Simulation summary

We ran harmonic transition-state theory on r2SCAN+rVV10//rev-vdW-DF2 on the decomposition of CH₃OH* into CH₃O* and H* over Ru(0001) with MeCp preadsorbed at 1.9 × 10¹⁴ cm⁻² (in-plane cell area 1.59 nm²) (remark: the same calculation in rev-vdW-DF2 missed its lab check on clean surfaces' barriers) and found that its lg(k_fwd/s⁻¹) at 200 °C is 7.7, its lg(k_fwd/s⁻¹) at 300 °C is 8.6, its lg(k_fwd/s⁻¹) at 400 °C is 9.2 and its log10 of the reverse reaction rate per site in s⁻¹ at unit coverages and 300 °C is 0.4.